Crystal & Space group & System & Functional & Remark & Result \\
\hline
Ti & P6_3/mmc, hexagonal & P at a vacancy trap site, P coordinated by 12 Ti & r²SCAN & - & Bader charge of P -1.97 e; Bader volume of P 23.4 Å³ \\
bare InP(110) & - & surface P atom (bonded to 3 In, and to C of the adsorbate; 0.3 Å below the adsorbate-free surface's top heavy atom) beside reacted InMe3 (split into C2H6In (on In and P) and CH3 (on P)), coverage 0.68 per nm² & r2SCAN on r2SCAN+rVV10 geometries & other products may be lower & Bader charge of P (ground state) -0.16 e; Bader charge of P (with the core hole, counting its charge) -0.50 e \\
amorphous TiSi with one added P atom & - & seeded in the largest open-volume sites and relaxed, site-averaged & r²SCAN & a learned potential made the glass & Bader charge of P (at the easiest hop's saddle) -1.49 e; Bader volume of P (at the easiest hop's saddle) 19.7 Å³; magnetic moment of P (at the easiest hop's saddle) 0 μB; distance from P to its nearest atom (at the easiest hop's saddle) 2.26 Å \\